DFT results

Compound	Symmetry	System	Functional	Remark	Result	experiment
rhombohedral titanium iron oxide (TiFeO3)	R32	-	MACE-MPA-0 (machine-learned potential)	-	bulk modulus 165 GPa	TiFeO3 (ilmenite, R-3): bulk modulus = 170 GPa
In2BiGaO6	R3	-	HSE06@PBE	-	theoretical VBM–CBM gap 2.63 eV	-
B2 CoFe	Pm-3m	-	DFT-PBE	doubtful: it includes the strain energy of another functional's geometry	formation energy per atom -0.05 eV/atom	-
MnNiTe2	P-3m1	(10-10) surface, 13.9 Å film	DFT-PBEsol	-	surface energy σ 0.55 J/m2	-
Cd4ZnHg3Se8	Cm	-	hybrid DFT (HSE06)	doubtful: it includes the strain energy of another functional's geometry	mixing energy relative to CdHgSe2 and CdZnSe2 in the Pmn21 structure 3.001 meV/atom	-
monoclinic MnNiP2S6	C2	V_S (q = 0) (site 2 of 3), relative to the pure elements, supercell of 30 atoms	DFT-PBEsol	doubtful: it includes the strain energy of another functional's geometry	formation energy E_f 0.99 eV	-
hexagonal intermetallic HfZr	P-6m2	-	DFT (r2SCAN)	-	formation energy per atom 0.00 eV/atom	-
cubic intermetallic Cs3RbAu4	Im-3m	-	DFT (LDA)	-	mean atomic volume 32.6 Å^3/atom	-